DFT results

Q: What does WC give for neutral zinc on the silicon site in Zn2SnSi2O8 [C2/m] (26-atom supercell, referenced to the pure elements) (remark: doubtful: it includes the strain energy of another functional's geometry)?
A: The ΔEf is 5.79 eV.

Q: What does r²SCAN give for Hf3ZrS5Te3 [P3m1]?
A: The density of electronic states g(E) within roughly 0.4 eV on either side of the Fermi level is 0.199 states/eV per atom.

Task: estimate the HSE03 result for PuNiC2 [Amm2].
Answer: magnetic moment 1.33 Bohr magnetons per atom

Q: What does HSE give for the (110) surface of Rb2CdZn2O4 [C2/m] (9.8 Å film) (remark: doubtful: the cells may differ in a second way, such as a distortion that only some of them made, so their differences needn't come from the stated change)?
A: The mean nearest-neighbour (NN) spacing is 2.122 Å.

Task: estimate the HSE result for NaAgBi2W4O16 [Cm].
Answer: enthalpy of mixing ΔH_mix from the C2/m end members AgBiW2O8 and NaBiW2O8 0.136 meV per atom

Q: What does r²SCAN give for a nanosheet of Sn3GeS4Se4?
A: The electron affinity is 5.45 eV.

Task: estimate the r2SCAN+SOC result for a TiCuGeSi(101) slab [P4/nmm] (10.0-Å-thick slab).
Answer: density of electronic states g(E) within roughly 0.2 eV on either side of the Fermi level 0.582 states/eV per atom

Q: What does GGA-PBEsol give for a neutral nitrogen self-interstitial in ZrWN2 [P-6m2] (32-site supercell)?
A: The density of electronic states g(E) within roughly 0.4 eV on either side of the Fermi level is 0.373 states/eV per atom.

Q: What does r²SCAN give for Mg2CdHgZn2Te6 [C2]?
A: The average electron effective mass is 0.12 m₀.

Task: estimate the GGA-PBEsol result for Ir2RhCo3 [P3m1].
Answer: lowest zone-center optical phonon frequency (negative if imaginary) 74.94 cm⁻¹

Task: estimate the PBEsol+D3 result for a nanosheet of InSb3STe5 [Cm] (2-layer-thick film) (remark: doubtful).
Answer: E_vac − E_VBM 5.08 eV

Q: What does HSE12 give for indium substituting for tin (site 2 of 2) in Ca9Sn3O2 [P-3m1] (on 1 of 6 sublattice sites) (remark: doubtful: the moment doesn't fit the electron count, so bands are partly filled on this k-mesh)?
A: The calculated maximum gap around the Fermi energy is 0.373 eV, the calculated HOMO-LUMO gap is 0.000 eV, the total spin magnetic moment of the cell is 0.500 μB and the largest local magnetic moment (spin contribution) is 0.055 μB.

Task: estimate the GGA-PBEsol result for GaAl4As3Sb2 [I-4m2].
Answer: elastic modulus C13 46.82 GPa, elastic modulus C33 95.02 GPa, elastic modulus C44 43.68 GPa, VRH Poisson's ratio 0.267, HV (empirical estimate) 5.242 GPa and vL (polycrystal) 5.066 km s⁻¹

Task: estimate the TM result for phosphorus substituting for sulfur (site 1 of 2) in AsS [P212121] (on 1 of 16 sublattice sites).
Answer: total spin magnetic moment of the cell 1 μB and largest local magnetic moment (spin contribution) 0.309 μB

Q: What does r²SCAN give for neutral rhodium on the ruthenium site in RuRh2Pt [I-4m2] (32-site supercell)?
A: The average displacement of first-nearest-neighbor atoms away from the defect site is 0.013 Å and the greatest distance moved by any host atom is 0.016 Å.

Task: estimate the GGA-PBEsol result for a Ni3Fe(11-20) slab [R-3m] (7.4-Å-thick slab).
Answer: density of electronic states g(E) within roughly 0.2 eV on either side of the Fermi level 1.353 states/eV per atom, spin polarization P close to the Fermi level -73.25 % and largest local magnetic moment (spin contribution) 2.947 μB

Task: estimate the GGA-PBEsol result for CaGdLi2Pb2 [C2/m].
Answer: lattice parameter a 8.339 Å, lattice parameter b 4.818 Å, unit-cell edge length c 7.347 Å, theoretical density 7.039 g/cm3, mean nearest-neighbour (NN) spacing 2.958 Å and mean interatomic distance between gadolinium and its 14 nearest neighbouring atoms 3.323 Å

Q: What does rVV10 give for MnNi2S6 [C2/m]?
A: The Voigt–Reuss–Hill shear modulus is 14.06 GPa, the Young's modulus E in the Hill approximation is 38.12 GPa, the largest local magnetic moment (spin contribution) is 2.729 μB and the VRH Poisson's ratio is 0.356.

Q: What does rev-vdW-DF2 give for SnSSe [Pmc21]?
A: The median photon energy hν for optical transitions is 3.926 eV.

Task: estimate the GGA-PBEsol result for Na3AgAl2B2S8 [C2].
Answer: mean interatomic distance between silver and its 4 nearest neighbouring atoms 2.561 Å and mean interatomic distance between sodium and its 4 nearest neighbouring atoms 2.760 Å

Q: What does r²SCAN give for the neutral oxygen interstitial in Cu4BiP10 [R3m] (30-atom supercell, referenced to the pure elements)?
A: The ΔEf is -1.86 eV.

Task: estimate the HSE result for a (110) film of K2NiO2 (about 11 Å thick, with Mn for the outermost Ni).
Answer: calculated band gap Eg 2.07 eV

Task: estimate the r2SCAN+SOC result for the (100) surface of SrMg2PtIn [I4mm] (6.6 Å film).
Answer: workfunction 3.36 eV

Q: What does EAM (force field) give for an AuCu5(10-10) slab [P-62m] (15.6-Å-thick slab)?
A: The γ_surf is 1.56 J/m².